Calculated properties

1. corundum (Al₂O₃), substitutional rhenium on the aluminum site, total spin moment of 1 μB in the -3 charge state and 0 μB in the -4 charge state: HISS (remark: one charge is never the lowest (negative U); an unsure charge correction; such barriers missed their lab check, and real ones can be far lower) ΔEb for electron capture, q = -3 (classical, from potential energy curves along the configuration coordinate) 0.10 eV, activation barrier for capture of an electron at charge -3, Marcus model 0.04 eV